SrPdTeO6 (P312, No. 149), (0001) face, terminated by half a layer of Sr, with 3 O beneath, from the bulk band edges | r2SCAN | ionization potential 4.14 eV